Computed values

1. Si₃N₄ film on the Si(001) substrate, Si atom (bonded to 1 N at 1.78 Å and 3 Si at 2.36 to 2.55 Å; 2.5 Å from the defect's centre; 1.5 Å into the Si from the interface) at a Si vacancy (charge -1; spin moment 1 μB; 3.8 Å into the Si from the interface) in a stack: PBEsol ΔSCF on HSE06 geometries (remark: atoms' shifts narrowly missed their lab check; one small model of the interface; atoms move off their sites; the frozen core made Si's shifts 12% too large in test molecules) initial-state term of ΔE_B(Si 2p) relative to the same atom in the defect-free model 0.48 eV, final-state relaxation contribution to the Si 2p BE shift vs. the same atom with no defect 0.00 eV
2. SiO₂/Si₀.₇₅Ge₀.₂₅(001) system with the in-plane lattice parameter fixed to that of Si, Si atom (bonded to 4 Si at 2.34 to 2.62 Å; 2.1 Å from the defect's centre; 3.4 Å into the Si0.75Ge0.25 from the interface) at a Ge vacancy (charge -1; spin moment 1 μB; 2.1 Å into the Si0.75Ge0.25 from the interface) in a stack: PBEsol ΔSCF on HSE06 geometries (remark: atoms' shifts narrowly missed their lab check; one small model of the interface; the alloy is an ordered stand-in; the frozen core made Si's shifts 12% too large in test molecules) initial-state term of ΔE_B(Si 2p) relative to the same atom in the defect-free model -0.70 eV, final-state relaxation contribution to the Si 2p BE shift vs. the same atom with no defect -0.07 eV